Simulation summary

With PBEsol, we obtain for gold on the copper site in Y3Cu in P4/mmm (25% Au) a density of electronic states g(E) within roughly 0.4 eV on either side of the Fermi level of 1.323 states/eV per atom.

With r²SCAN, we obtain for germanium on the silicon site (site 1 of 2) in β-Pt2Si (16.7% Ge) (remark: doubtful: the cells may differ in a second way, such as a distortion that only some of them made, so their differences needn't come from the stated change) a density of electronic states g(E) within roughly 0.4 eV on either side of the Fermi level of 0.197 states/eV per atom.

Calculations on the NaIBr2 (11-20) surface in P63/mmc (11.5 Å film) with HSE06 yield an electron affinity (EA) of 4.2 eV.

With HSE06, we obtain for In substituting for Al (site 6 of 10) in AgAl5 in P3m1 (1 in 40) a density of electronic states g(E) within roughly 0.4 eV on either side of the Fermi level of 0.329 states/eV per atom.

With PBEsol, we obtain for the (001) surface of ScNb2O6 in P21/c (5.7 Å film) a density of electronic states g(E) within roughly 0.2 eV on either side of the Fermi level of 0.300 states/eV per atom.

Calculations on selenium on the phosphorus site in MgHgSn2P4 in I-4 (1 in 16) with r²SCAN yield a substitution energy E_sub of 0.1 eV.

With HSE06+D3(BJ), we obtain for W substituting for Nb (site 2 of 2) in NbS3-I in P-1 (1 in 8) a substitution energy E_sub of 2.6 eV.

Calculations on Hf3TaFe4 in P4/mmm with r²SCAN yield an E_form of -0.1 eV atom⁻¹.